crystal; system; method; remark; result
Mo(110) with half a monolayer of O adsorbed at three-fold hollows in a (2×1) pattern; "surface O atom (bonded to 3 Mo, and to Si of the adsorbate; 0.2 Å above the adsorbate-free surface's top heavy atom) beside reacted SiH2(NEt2)2 (split into C8H21N2Si (on O) and H (on Mo)), surface concentration Γ = 0.55 nm⁻²"; r2SCAN+rVV10; other products may be lower; "shortest O–Mo bond 2.12 Å; largest bond length d(O–Mo) 2.22 Å; O(surface)-Si(adsorbate) bond distance 1.71 Å"
polar orthorhombic (Pca21) HfO2 with La on 6.25% of the cation sites and compensating vacancies on 1.56% of the O sites; (001) film at +2% biaxial strain, one quasi-random Hf30La2O63 cell, uniform polarization reversal with oxygen crossing the cation planes, through Pbcm; r2SCAN+rVV10; -; "volume per cation at the transition state 33.77 Å3; theoretical Eg (at the transition state) 3.71 eV"